First-principles data

At the r2SCAN level, magnesium metavanadate (space group C2/m) (+1.6% biaxial (001) strain at constant perpendicular cell length) (remark: doubtful: this method may have relaxed the cell to another structure than the given one) shows a nearest-neighbor distance averaged over all atoms of 1.736 angstrom, a minimum first-shell distance around O of 1.628 angstrom and a longest O bond length in the first coordination shell of 2.310 angstrom.
At the PBEsol level, NiCo2Si3 (space group P4/mmm) (in the unit cell of RuCo2Si3) shows a nearest-neighbor distance averaged over all atoms of 2.429 angstrom and a Ni-site bond length averaged over the 14 nearest neighbours of 2.610 angstrom.